{"compound": "OsAl", "space_group": "Pm-3m", "system": "Pd_{Os} defect", "method": "DFT (r2SCAN)", "net Bader charge of palladium [e]": -1.41, "atomic magnetic moment of palladium [μB]": 0, "relaxation volume [Å³]": 0.9, "nearest Pd–Al separation [Å]": 2.63, "nearest Pd–Os separation [Å]": 3.00}